Simulation summary

InBAsP in No. 24 by MACE-MPA-0 (machine-learned potential) → modulus of rigidity (Hill average) 22.78 GPa, Young's modulus (Voigt–Reuss–Hill average) 61.42 GPa, highest Gamma-point phonon wavenumber of the calculated cell 447.4 cm⁻¹, ΔE_mix vs. P-4m2 InBAs2 and P-4m2 InBP2 -14.41 meV/atom, ν (Hill average) 0.348, theoretical Vickers hardness (H_v, empirical model) 3.440 GPa
Sn2SeS3 in R-3m by PBE → modulus of rigidity (Hill average) 23.23 GPa, Young's modulus (Voigt–Reuss–Hill average) 57.35 GPa, ΔE_mix vs. Fd-3m SnS2 and Fd-3m SnSe2 2.074 meV/atom, ν (Hill average) 0.235, speed of sound (longitudinal, polycrystalline) 3.858 km s⁻¹, v_t (polycrystal) 2.272 km s⁻¹
NaAg2SbS4 in No. 121 by PET-OMAD-S (machine-learned potential) → modulus of rigidity (Hill average) 8.08 GPa, Young's modulus (Voigt–Reuss–Hill average) 22.68 GPa, C11 55.17 GPa, C12 41.33 GPa, C13 37.78 GPa, C33 36.67 GPa
SrPb2F6 in No. 164 by PBEsol → modulus of rigidity (Hill average) 26.85 GPa, Young's modulus (Voigt–Reuss–Hill average) 71.96 GPa, C11 109.3 GPa, C12 56.34 GPa, C13 58.61 GPa, C33 108.4 GPa
Fe2PdPt5 in No. 69 by EAM (force field) → modulus of rigidity (Hill average) 69.42 GPa, Young's modulus (Voigt–Reuss–Hill average) 191.5 GPa, highest Gamma-point phonon wavenumber of the calculated cell 213.3 cm⁻¹, ΔE_mix vs. Pmmm FePd3 and Pmmm FePt3 5.643 meV/atom
ordered Al0.5In0.5P0.5As0.25Sb0.25 in No. 25 by PET-MAD-S 1.6+D3(BJ) (machine-learned potential) → modulus of rigidity (Hill average) 31.56 GPa, Young's modulus (Voigt–Reuss–Hill average) 81.37 GPa, highest Gamma-point phonon wavenumber of the calculated cell 388.6 cm⁻¹, ΔE_mix vs. Pmm2 In4P2AsSb and Pmm2 Al4P2AsSb 15.31 meV/atom, ν (Hill average) 0.289, theoretical Vickers hardness (H_v, empirical model) 4.766 GPa
In2Ga2P3As in Cmm2 by GFN1-xTB (tight binding) → modulus of rigidity (Hill average) 28.11 GPa, Young's modulus (Voigt–Reuss–Hill average) 74.31 GPa, ν (Hill average) 0.322, theoretical Vickers hardness (H_v, empirical model) 4.244 GPa, speed of sound (longitudinal, polycrystalline) 4.820 km s⁻¹, v_t (polycrystal) 2.471 km s⁻¹
Mg3ZnCd2S3Se3 in No. 8 by PET-MAD-S 1.6 (machine-learned potential) → modulus of rigidity (Hill average) 20.09 GPa, Young's modulus (Voigt–Reuss–Hill average) 53.73 GPa, highest Gamma-point phonon wavenumber of the calculated cell 342.1 cm⁻¹, ΔE_mix vs. R3m MgZnSSe and R3m MgCdSSe -4.819 meV/atom, ν (Hill average) 0.337, speed of sound (longitudinal, polycrystalline) 4.571 km s⁻¹
InAlAsBi in No. 8 by r2SCAN+rVV10 → modulus of rigidity (Hill average) 25.75 GPa, Young's modulus (Voigt–Reuss–Hill average) 66.34 GPa, ν (Hill average) 0.288, speed of sound (longitudinal, polycrystalline) 3.824 km s⁻¹, v_t (polycrystal) 2.086 km s⁻¹, Debye temperature Θ_D from the average sound velocity 223.2 K
Ti4AlSi3 in No. 6 by SevenNet-0 (machine-learned potential) → modulus of rigidity (Hill average) 55.10 GPa, Young's modulus (Voigt–Reuss–Hill average) 144.8 GPa, ν (Hill average) 0.314
Hf5GeN8 in R-3m by PET-OMat-S+D3(BJ) (machine-learned potential) → modulus of rigidity (Hill average) 74.86 GPa, Young's modulus (Voigt–Reuss–Hill average) 200.8 GPa, highest Gamma-point phonon wavenumber of the calculated cell 824.3 cm⁻¹, ΔE_mix vs. Fd-3m Ge3N4 and Fd-3m Hf3N4 106.6 meV/atom, ν (Hill average) 0.341, speed of sound (longitudinal, polycrystalline) 5.545 km s⁻¹
La2ScAlO6 in No. 148 by MACE-MPA-0+D3(BJ) (machine-learned potential) → modulus of rigidity (Hill average) 79.37 GPa, Young's modulus (Voigt–Reuss–Hill average) 207.9 GPa, highest Gamma-point phonon wavenumber of the calculated cell 701.7 cm⁻¹, ν (Hill average) 0.309, speed of sound (longitudinal, polycrystalline) 6.829 km s⁻¹, v_t (polycrystal) 3.587 km s⁻¹
ordered InBr0.25Cl0.25I0.5 in No. 8 by PBEsol → modulus of rigidity (Hill average) 9.04 GPa, Young's modulus (Voigt–Reuss–Hill average) 23.67 GPa, highest Gamma-point phonon wavenumber of the calculated cell 114.7 cm⁻¹, ΔE_mix vs. C2/m In2ClI and C2/m In2BrI 1.933 meV/atom, ν (Hill average) 0.310, speed of sound (longitudinal, polycrystalline) 2.473 km s⁻¹
TaNbCN in Pmm2 by PET-OMat-S (machine-learned potential) → modulus of rigidity (Hill average) 137.4 GPa, Young's modulus (Voigt–Reuss–Hill average) 355.6 GPa, ν (Hill average) 0.294
In2Ga3AlP6 in No. 5 by PET-MAD-S 1.6+D3(BJ) (machine-learned potential) → modulus of rigidity (Hill average) 42.18 GPa, Young's modulus (Voigt–Reuss–Hill average) 106.8 GPa, highest Gamma-point phonon wavenumber of the calculated cell 421.9 cm⁻¹, ν (Hill average) 0.266, theoretical Vickers hardness (H_v, empirical model) 6.369 GPa, speed of sound (longitudinal, polycrystalline) 5.640 km s⁻¹
ordered In0.25Al0.75As0.75Sb0.25 in No. 8 by MACE-MPA-0 (machine-learned potential) → modulus of rigidity (Hill average) 27.59 GPa, Young's modulus (Voigt–Reuss–Hill average) 72.15 GPa, highest Gamma-point phonon wavenumber of the calculated cell 333.4 cm⁻¹, ν (Hill average) 0.308, theoretical Vickers hardness (H_v, empirical model) 4.166 GPa, speed of sound (longitudinal, polycrystalline) 4.810 km s⁻¹
BaCa2NSb in No. 123 by SCAN → modulus of rigidity (Hill average) 34.58 GPa, Young's modulus (Voigt–Reuss–Hill average) 82.40 GPa, C11 97.39 GPa, C12 34.23 GPa, C13 12.61 GPa
Rh2CdPb2Ge in Fmm2 by SevenNet-0 (machine-learned potential) → modulus of rigidity (Hill average) 21.02 GPa, Young's modulus (Voigt–Reuss–Hill average) 57.91 GPa, highest Gamma-point phonon wavenumber of the calculated cell 204.9 cm⁻¹
YTaMoW3 in No. 160 by MACE-MPA-0 (machine-learned potential) → modulus of rigidity (Hill average) 66.08 GPa, Young's modulus (Voigt–Reuss–Hill average) 179.2 GPa, highest Gamma-point phonon wavenumber of the calculated cell 202.0 cm⁻¹, ΔE_mix vs. F-43m YTaW4 and F-43m YTaMo4 3.040 meV/atom, ν (Hill average) 0.356, speed of sound (longitudinal, polycrystalline) 4.646 km s⁻¹
BaScAlB2O7 in R3 by PBEsol → modulus of rigidity (Hill average) 21.58 GPa, Young's modulus (Voigt–Reuss–Hill average) 59.49 GPa, highest Gamma-point phonon wavenumber of the calculated cell 1270 cm⁻¹, ΔE_mix vs. R32 BaAl2B2O7 and R32 BaSc2B2O7 3.862 meV/atom, ν (Hill average) 0.378, speed of sound (longitudinal, polycrystalline) 6.100 km s⁻¹
Ag3Cu3Sn2 in No. 25 by MACE-MPA-0 (machine-learned potential) → modulus of rigidity (Hill average) 22.30 GPa, Young's modulus (Voigt–Reuss–Hill average) 61.18 GPa
FeNi2C in No. 9 by PET-OMat-S (machine-learned potential) → modulus of rigidity (Hill average) 70.32 GPa, Young's modulus (Voigt–Reuss–Hill average) 188.7 GPa, highest Gamma-point phonon wavenumber of the calculated cell 651.0 cm⁻¹, ΔE_mix vs. R-3c Ni3C and R-3c Fe3C 35.46 meV/atom
ordered In0.75Ga0.25Sb in No. 38 by PBEsol → modulus of rigidity (Hill average) 21.25 GPa, Young's modulus (Voigt–Reuss–Hill average) 54.95 GPa, ν (Hill average) 0.293, theoretical Vickers hardness (H_v, empirical model) 3.209 GPa, speed of sound (longitudinal, polycrystalline) 3.585 km s⁻¹, v_t (polycrystal) 1.940 km s⁻¹
NbMo2 in P-3m1 by SevenNet-0 (machine-learned potential) → modulus of rigidity (Hill average) 43.78 GPa, Young's modulus (Voigt–Reuss–Hill average) 123.7 GPa, C11 299.3 GPa, C12 215.2 GPa, C13 195.3 GPa, C33 314.9 GPa
ordered MgGe0.5Sn0.25Si0.25N2 in No. 1 by PET-OMAD-S (machine-learned potential) → modulus of rigidity (Hill average) 80.24 GPa, Young's modulus (Voigt–Reuss–Hill average) 203.8 GPa, highest Gamma-point phonon wavenumber of the calculated cell 810.5 cm⁻¹, ΔE_mix vs. Pc Mg2GeSiN4 and Pc Mg2GeSnN4 -0.090 meV/atom
ordered TiGa0.5Al0.5 in No. 47 by PET-MAD-S 1.6 (machine-learned potential) → modulus of rigidity (Hill average) 68.18 GPa, Young's modulus (Voigt–Reuss–Hill average) 169.9 GPa, ν (Hill average) 0.246, speed of sound (longitudinal, polycrystalline) 6.316 km s⁻¹, v_t (polycrystal) 3.667 km s⁻¹, Debye temperature Θ_D from the average sound velocity 483.2 K
W2MoGe2Si4 in No. 44 by SevenNet-l3i5 (machine-learned potential) → modulus of rigidity (Hill average) 94.41 GPa, Young's modulus (Voigt–Reuss–Hill average) 247.5 GPa, ν (Hill average) 0.311, speed of sound (longitudinal, polycrystalline) 6.069 km s⁻¹, v_t (polycrystal) 3.181 km s⁻¹, Debye temperature Θ_D from the average sound velocity 436.8 K
TiSn2S6 in No. 12 by PET-MAD-S 1.6+D3(BJ) (machine-learned potential) → modulus of rigidity (Hill average) 23.53 GPa, Young's modulus (Voigt–Reuss–Hill average) 58.46 GPa, ν (Hill average) 0.242
ZrCuInBi in P4/nmm by PET-OMat-S (machine-learned potential) → modulus of rigidity (Hill average) 27.99 GPa, Young's modulus (Voigt–Reuss–Hill average) 75.79 GPa, C11 131.7 GPa, C12 66.52 GPa, C13 69.44 GPa, C33 108.2 GPa
Be2Pb2As3P in R3m by PET-OMAD-S (machine-learned potential) → modulus of rigidity (Hill average) 28.39 GPa, Young's modulus (Voigt–Reuss–Hill average) 73.44 GPa, C11 101.3 GPa, C12 35.25 GPa, C13 34.99 GPa, C33 122.7 GPa
YGaAlN3 in No. 8 by SevenNet-0 (machine-learned potential) → modulus of rigidity (Hill average) 61.15 GPa, Young's modulus (Voigt–Reuss–Hill average) 161.5 GPa, ν (Hill average) 0.320, speed of sound (longitudinal, polycrystalline) 6.930 km s⁻¹, v_t (polycrystal) 3.564 km s⁻¹, Debye temperature Θ_D from the average sound velocity 504.3 K
K2RbTi3P3Br6 in No. 189 by SevenNet-l3i5 (machine-learned potential) → modulus of rigidity (Hill average) 10.18 GPa, Young's modulus (Voigt–Reuss–Hill average) 27.93 GPa, highest Gamma-point phonon wavenumber of the calculated cell 309.2 cm⁻¹, ΔE_mix vs. P-6m2 RbTiPBr2 and P-6m2 KTiPBr2 0.906 meV/atom, ν (Hill average) 0.372